formula	space group	case	theory	remark	surface formation energy [J/m²]
MoFeGa(100)	I4mm	4.3 Å film	DFT-PBEsol	doubtful	2.81
SnGeO4(010)	P2_1/c	7.0 Å film	rigid-ion Morse (force field)	-	2.08
NiCu2Al4(11-20)	R3m	5.5 Å film	EAM (force field)	-	1.27
Cs2PdI6	I4/mmm	(100) surface, 18.5 Å film	DFT-r2SCAN	-	0.13